Simulation summary

According to B3LYP-D4/C-PCM, the aqueous cleavage of the Si-Si bond of SiF3-SiH2CH3 (a cluster model of carbon-doped silicon) by OH⁻ (3 further explicit waters, etchant at 1 mol/L, associative path) (remark: this method missed its lab check) has a Gibbs energy rise at 25 °C (between the two points that set ωB97M-V's barrier) of 111.3 kJ/mol.